First-principles data

compound  space group  system  method  result  experiment
dihafnium sulfide  P6_3/mmc  -  DFT-PBEsol  calculated density 11.42 g/cc; energy relative to competing phases -7 meV/atom; Fermi-level density of states 0.42 per eV per atom  density = 11 g/cm³ (x-ray)
Nb8Sr8O24N  Pmmm  spin polarisation off  DFT-r2SCAN  calculated density 5.82 g/cc; E_coh per atom 6.42 eV/atom; Fermi-level density of states 0.196 per eV per atom  -
B19′ CuZr martensite  -  -  r2SCAN+rVV10  calculated density 7.45 g/cc; energy relative to competing phases 31 meV/atom; E_coh per atom 5.19 eV/atom; Fermi-level density of states 0.83 per eV per atom  CuZr (amorphous): density = 7.3 g/cm³ (metallic glass)
AlSiCN  P3m1  -  DFT-r2SCAN  calculated density 3.25 g/cc; energy relative to competing phases 40 meV/atom; E_coh per atom 6.09 eV/atom  -
Al3Hf5  P6_3/mcm  -  DFT-r2SCAN  calculated density 10.04 g/cc; energy relative to competing phases 49 meV/atom; E_coh per atom 5.66 eV/atom; Fermi-level density of states 0.80 per eV per atom  -
CaSb2Te4  R3m  -  DFT-r2SCAN  calculated density 5.74 g/cc; E_coh per atom 2.83 eV/atom  -
CuPt2Sr2  Immm  -  DFT-r2SCAN  calculated density 9.20 g/cc; energy relative to competing phases -2 meV/atom; E_coh per atom 4.49 eV/atom; Fermi-level density of states 0.31 per eV per atom  -
SnAgK  Pnma  -  r2SCAN+rVV10  calculated density 5.47 g/cc; E_coh per atom 2.65 eV/atom; Fermi-level density of states 0.185 per eV per atom  -
OsSe2  Pnnm  -  DFT-r2SCAN  calculated density 10.39 g/cc; energy relative to competing phases 6 meV/atom; E_coh per atom 4.65 eV/atom  OsSe2 (Pa-3): cohesive energy = 4.42 eV per atom (heats of formation)
Zr2ScSb  I-4  -  DFT-r2SCAN  calculated density 6.22 g/cc; energy relative to competing phases 22 meV/atom; E_coh per atom 5.10 eV/atom; Fermi-level density of states 0.78 per eV per atom  -
MoLiSbO6  Pna2_1  -  DFT-r2SCAN  calculated density 4.76 g/cc; energy relative to competing phases 176 meV/atom; E_coh per atom 4.78 eV/atom  -
antiperovskite ZnMn3N  Pm-3m  -  DFT-r2SCAN  calculated density 6.62 g/cc; energy relative to competing phases -32 meV/atom; E_coh per atom 3.56 eV/atom; Fermi-level density of states 0.37 per eV per atom  -
MgLaSi  Pnma  -  DFT-r2SCAN  calculated density 4.33 g/cc; energy relative to competing phases 34 meV/atom; E_coh per atom 4.01 eV/atom; Fermi-level density of states 0.48 per eV per atom  -
Ti3C2Se2  R-3m  -  DFT-r2SCAN  calculated density 5.17 g/cc; E_coh per atom 5.94 eV/atom; Fermi-level density of states 0.365 per eV per atom  -
Nb2Ti2C3  R-3m  -  DFT-r2SCAN  calculated density 6.35 g/cc; energy relative to competing phases -4 meV/atom; E_coh per atom 7.26 eV/atom; Fermi-level density of states 0.22 per eV per atom  -
BeNa2B2O5  C2/c  -  r2SCAN+rVV10  calculated density 2.60 g/cc; energy relative to competing phases -10 meV/atom; E_coh per atom 5.87 eV/atom  -
KMgP  P4/nmm  -  r2SCAN+rVV10  calculated density 2.12 g/cc; energy relative to competing phases -172 meV/atom; E_coh per atom 2.91 eV/atom  -
FeB-type CuLa  -  spin polarisation off  DFT-r2SCAN  calculated density 6.84 g/cc; E_coh per atom 4.08 eV/atom; Fermi-level density of states 0.602 per eV per atom  -
NiPt2Te2  Ibam  -  r2SCAN+rVV10  calculated density 12.75 g/cc; energy relative to competing phases 168 meV/atom; E_coh per atom 4.58 eV/atom; Fermi-level density of states 0.47 per eV per atom  -
KCaAs  P4/nmm  -  DFT-r2SCAN  calculated density 2.56 g/cc; energy relative to competing phases -70 meV/atom; E_coh per atom 2.97 eV/atom  -
Ba8Zr7TiO24  Pm-3m  -  r2SCAN0  calculated density 6.26 g/cc; energy relative to competing phases 6 meV/atom  -
Ir3La3O11  Pn-3  -  DFT-r2SCAN  calculated density 9.05 g/cc; energy relative to competing phases -15 meV/atom; E_coh per atom 5.99 eV/atom; Fermi-level density of states 0.12 per eV per atom  -
Ba7CaO16  Cm  -  DFT-PBEsol  calculated density 5.49 g/cc; energy relative to competing phases 24 meV/atom  -
Cr3RhN  Pm-3m  -  DFT-r2SCAN  calculated density 7.48 g/cc; energy relative to competing phases 69 meV/atom; E_coh per atom 4.47 eV/atom; Fermi-level density of states 0.74 per eV per atom  -
Sn4CaLi2  I4/mmm  -  DFT-r2SCAN  calculated density 5.12 g/cc; energy relative to competing phases 52 meV/atom; E_coh per atom 2.96 eV/atom; Fermi-level density of states 0.33 per eV per atom  -
PtAs  P-3m1  -  DFT-PBEsol  calculated density 11.70 g/cc; energy relative to competing phases 78 meV/atom; Fermi-level density of states 0.37 per eV per atom  -
BiGd2O2  I4/mmm  -  DFT-r2SCAN  calculated density 8.85 g/cc; energy relative to competing phases -93 meV/atom; E_coh per atom 6.07 eV/atom; Fermi-level density of states 0.13 per eV per atom  -
ScSbS3  Pnma  -  r2SCAN+rVV10  calculated density 3.80 g/cc; energy relative to competing phases 1 meV/atom; E_coh per atom 4.51 eV/atom  -
W2CoYO8  P1  -  r2SCAN+U  calculated density 7.49 g/cc; energy relative to competing phases 37 meV/atom  -
Au8Sc7NbS16  C2/m  -  DFT-r2SCAN  calculated density 5.77 g/cc; energy relative to competing phases 60 meV/atom; E_coh per atom 4.71 eV/atom  -
NaCl·2H2O  P21/c  -  r2SCAN+rVV10  calculated density 1.72 g/cc; energy relative to competing phases 6 meV/atom; E_coh per atom 3.52 eV/atom  density = 1630 kg/m³, or 1.63 g/cm³ (monoclinic, 273 K)
half-Heusler LiMgSb  F-43m  -  DFT-r2SCAN  calculated density 3.51 g/cc; energy relative to competing phases 215 meV/atom; E_coh per atom 2.43 eV/atom  -